Calculated properties

1. In2CuPd2 [C2/m], constrained to the Au2CuIn2 lattice: PBEsol+DMFT largest screened d-shell local moment in the paramagnetic phase 0.014 μB, maximum short-time (τ = 0) d-shell moment 0.630 μB, quasi-particle mass in units of the bare band mass 1.015
2. Ir2As5O12 [C2/m]: r2SCAN total magnetic moment per atom 0.1 μB per atom